Compound & Space group & System & Method & Result \\
\hline
FrAu$_{3}$S$_{2}$ & P-3m1 & - & r²SCAN+rVV10 & hole mass (in the ab plane) 0.51 m_e; hole mass (along c) 1.6 m_e \\
Ag$_{3}$RuBr$_{2}$F$_{6}$ & C2/m & - & r2SCAN & energy of formation -1.4 eV per atom \\
Na$_{3}$Mn(CO$_{3}$)(PO$_{4}$) & P2$_{1}$/m & - & r²SCAN+U & mean electron mass 0.58 electron masses \\
Sc$_{4}$ZrIn & Pmmm & - & r2SCAN & energy of formation -0.2 eV per atom \\
Cs1 I6 Pb1 Pu1 & P312 & - & r²SCAN+U & energy above hull 14 meV/atom; density 4.53 g/cm³ \\
TiRh$_{4}$Zn$_{2}$Ge & P4/mmm & - & HSE06 & calculated band gap 0.0 eV \\
RhIr$_{2}$Pt & Pmm2 & - & r2SCAN & colour CIELAB (L*) 91; colour CIELAB (a*) 1; colour CIELAB (b*) 1; colour CIELAB (C*) 1 \\
CaNi$_{4}$In$_{2}$ & I4/mcm & - & r2SCAN & mean Bader basin volume (Ca) 14.2 Å³; mean Bader basin volume (Ni) 15.0 Å³; mean Bader basin volume (In) 20.3 Å³ \\
NbPdGa$_{2}$ & P4/mmm & - & r2SCAN & electrons per atom (filled shells, Nb 4d) 4.3; band centre from the Fermi level (filled shells, Nb 4d) -2.42 eV; electrons per atom (filled shells, Pd 4d) 9.3; band centre from the Fermi level (filled shells, Pd 4d) -3.75 eV; electrons per atom (filled shells, Ga 4s) 1.0; band centre from the Fermi level (filled shells, Ga 4s) -7.58 eV \\
Cd$_{2}$SnGeAs$_{4}$ & I-4 & - & HSE06 with spin–orbit coupling & electron mass in the lightest direction 0.031 m_e; electron mass in the heaviest direction 0.040 m_e; electron density of states mass 0.032 m_e; effective density of conduction states at 300 K 1.4e+17 per cm³; hole mass 0.30 m_e; hole mass in the lightest direction 0.20 m_e \\
CaPdSb & P-6m2 & 121Sb nuclear gamma resonance (NGR) spectrum & r2SCAN & isomer shift against InSb (Sb) 1.13 mm/s; quadrupole coupling (Sb) -7.30 mm/s; field gradient Vzz (Sb) 16.6 ×10²¹ V/m²; field gradient's asymmetry (Sb) 0.00 \\
La$_{3}$CBi & Pnma & - & r²SCAN+rVV10 & states at the Fermi level per eV per atom of its element (La 5d) 0.45; states at the Fermi level per eV per atom of its element (La 4f) 0.038; states at the Fermi level per eV per atom of its element (C 2p) 0.070; states at the Fermi level per eV per atom of its element (Bi 6s) 0.005; states at the Fermi level per eV per atom of its element (Bi 6p) 0.089 \\
C13H14BrNO2S2 & P-1 & - & r²SCAN+rVV10 & mean Bader charge (C) 0.19 e; mean Bader charge (H) 0.07 e; mean Bader charge (O) -1.15 e; mean Bader charge (N) -1.30 e; mean Bader charge (S) 0.13 e; mean Bader charge (Br) -0.05 e \\
C$_{24}$H$_{8}$ & Cmc2$_{1}$ & - & r²SCAN+rVV10 shifted to the HSE06 gap & calculated onset above band gap 0.09 eV; onset of direct absorption at 10 per μm 2.35 eV; direct absorption at 589 nm 0.13 per μm; efficiency of an ideal solar cell 0.5 μm thick by direct absorption 18.1 % \\
Y$_{2}$Pt$_{9}$Al$_{16}$ & Immm & - & r2SCAN & volume 17 Å³ per atom \\
Ca$_{5}$In$_{2}$Ga$_{2}$ & Cmce & - & r2SCAN & width of hyperbolic range 0.00 eV; mean interband ε2 from 800 to 2500 nm 31 \\
CdPt$_{3}$O$_{6}$ & Cmmm & - & r2SCAN & bulk over shear modulus 2.85; longitudinal sound speed 5.36 km/s; transverse sound speed 2.62 km/s; mean sound speed 2.94 km/s; Debye temperature 386 K; minimum lattice thermal conductivity 1.1 W/(m K) \\
HfZrP & Pnma & - & r2SCAN & mean Bader basin volume (Hf) 17.2 Å³; mean Bader basin volume (Zr) 16.4 Å³; mean Bader basin volume (P) 21.6 Å³ \\
CaPtAl$_{4}$ & Cmcm & - & r2SCAN & colour CIELAB (L*) 81; colour CIELAB (a*) 2; colour CIELAB (b*) 1; colour CIELAB (C*) 2 \\
VCr & Pm-3m & - & r²SCAN with spin–orbit coupling & orbital moments (spins along a, V) -0.011 μB; orbital moments (spins along a, Cr) -0.011 μB \\
ordered Hf$_{0.25}$Zr$_{0.75}$S$_{2}$ & R-3m & - & r²SCAN+rVV10 & electrons per atom (filled shells, Hf 5d) 2.6; electrons per atom (filled shells, Zr 4d) 2.6; electrons per atom (filled shells, S 3p) 4.6; band centre from the valence band top (filled shells, S 3p) -2.32 eV \\
Au$_{2}$PdSn & P4/mmm & - & r2SCAN & wavelength (dip in reflectance) 510 nm; reflectance (dip in reflectance) 44 % \\
Y$_{2}$O$_{2}$S & P6$_{3}$/mmc & - & r²SCAN with spin–orbit coupling & valence spin splitting 0.00 meV; valence spin splitting coefficient α 0.00 eV Å; conduction spin splitting 0.00 meV; conduction spin splitting coefficient α 0.00 eV Å \\
cubic K$_{2}$NaYF$_{6}$ & - & - & r2SCAN & electrons per atom (filled shells, K 3p) 6.0; band centre from the valence band top (filled shells, K 3p) -10.00 eV; electrons per atom (filled shells, Y 4d) 1.1; band centre from the valence band top (filled shells, Y 4d) -1.38 eV; electrons per atom (filled shells, F 2p) 5.7; band centre from the valence band top (filled shells, F 2p) -0.74 eV \\
BaMg$_{3}$Rh$_{2}$ & Cmcm & - & r2SCAN & reflectance (450 nm) 52 %; reflectance (550 nm) 60 %; reflectance (633 nm) 60 %; reflectance (650 nm) 59 % \\
Ca$_{3}$BiRu$_{4}$O$_{14}$ & R-3m & - & r2SCAN & electrons per atom (filled shells, Bi 6s) 1.6; band centre from the valence band top (filled shells, Bi 6s) -9.04 eV; electrons per atom (filled shells, Bi 6p) 1.3; band centre from the valence band top (filled shells, Bi 6p) -4.38 eV; electrons per atom (filled shells, Ru 4d) 5.7; band centre from the valence band top (filled shells, Ru 4d) -4.21 eV \\
La2U2Se9 & Pmma & - & r²SCAN+rVV10 & states at the Fermi level 0.20 per eV per atom \\
K$_{2}$Ag$_{2}$ZrSe$_{4}$ & C222 & - & r²SCAN+rVV10 & electron density of states mass 0.42 m_e; effective density of conduction states at 300 K 6.8e+18 per cm³; distance to the next conduction band 0.66 eV; hole mass 0.97 m_e; hole density of states mass 1.1 m_e; effective density of valence states at 300 K 3e+19 per cm³ \\
Ag$_{2}$OsCl$_{6}$ & R-3 & - & r²SCAN+rVV10 shifted to the HSE06 gap & refractive index at long wavelengths 2.44; electronic permittivity 5.97; refractive index at 589 nm 2.17; birefringence at long wavelengths 0.310; birefringence at 589 nm 0.723; onset of direct absorption at 1 per μm 1.48 eV \\
La$_{2}$Ru$_{3}$IrGe$_{4}$ & P-4m2 & - & r2SCAN & field gradient Vzz (La) -15.5 ×10²¹ V/m²; field gradient's asymmetry (La) 0.08; quadrupole coupling size (La) 77.3 MHz; highest NQR line (La) 16.5 MHz \\
Tl2PaSn2S6 & C2/m & - & r²SCAN+rVV10 & wavelength (dip in reflectance) 540 nm; reflectance (dip in reflectance) 25 % \\
Ca3In2As4 & Pnnm & - & r²SCAN+rVV10 & hole mass (along a) 0.13 m_e; hole mass (along b) 0.61 m_e; hole mass (along c) 0.73 m_e \\